DFT results

r2SCAN predicts that ZnTi6N4 in Cmcm has a width of hyperbolic range of 0.00 eV and a mean interband ε2 from 800 to 2500 nm of 38. r2SCAN gives Ba2RhIn2 in No. 12 a width of hyperbolic range of 0.00 eV and a mean interband ε2 from 800 to 2500 nm of 30. r²SCAN+rVV10 predicts that Sn6PTe3Se2 in No. 12 has a width of hyperbolic range of 0.00 eV and a mean interband ε2 from 800 to 2500 nm of 18. r2SCAN predicts that La2Pd4InAl in No. 164 has a width of hyperbolic range of 0.00 eV and a mean interband ε2 from 800 to 2500 nm of 26. r2SCAN gives Ca2Pt3Ge5 in No. 72 a width of hyperbolic range of 0.00 eV and a mean interband ε2 from 800 to 2500 nm of 36. r²SCAN+rVV10 gives CaIn2Sb in P4/mmm a width of hyperbolic range of 0.00 eV and a mean interband ε2 from 800 to 2500 nm of 55. r2SCAN predicts that Ca3NiC4 in No. 12 has a width of hyperbolic range of 0.00 eV and a mean interband ε2 from 800 to 2500 nm of 10. r2SCAN gives Pt3Ga2Sb in No. 63 a width of hyperbolic range of 0.00 eV and a mean interband ε2 from 800 to 2500 nm of 43.